Calculated properties

crystal & space group & method & result \\
\hline
Rh$_3$Ru$_3$SrAs$_4$ & P$\bar{6}$m2 & DFT-PBE & density 9.45 g/cm³; cohesive energy 5.13 eV/atom; states at Fermi level 0.44 per eV per atom \\
NiWB$_2$ & Pnma & DFT-PBE & density 11.84 g/cm³; cohesive energy 6.75 eV/atom; states at Fermi level 0.24 per eV per atom \\
Li3Cu3O4 & Cmmm & DFT-r2SCAN & density 4.76 g/cm³; energy above competing phases 85 meV/atom; cohesive energy 4.02 eV/atom \\
LiHfSn & P63/mmc & DFT-r2SCAN & density 8.89 g/cm³; cohesive energy 4.13 eV/atom; states at Fermi level 0.27 per eV per atom \\
MnAuSb & F-43m & DFT-r2SCAN & density 9.40 g/cm³; energy above competing phases 35 meV/atom; cohesive energy 3.26 eV/atom; states at Fermi level 0.06 per eV per atom \\
Pt$_9$Ru$_3$Cr$_4$ & I4/mmm & DFT-PBE & density 16.17 g/cm³; energy above competing phases 41 meV/atom; cohesive energy 5.59 eV/atom; states at Fermi level 0.95 per eV per atom \\
CuCoF6 & P21/c & r2SCAN+U & density 4.16 g/cm³; energy above competing phases 4 meV/atom \\
TcBaP & P4/nmm & DFT-r2SCAN & density 5.31 g/cm³; energy above competing phases 86 meV/atom; cohesive energy 4.72 eV/atom; states at Fermi level 0.68 per eV per atom \\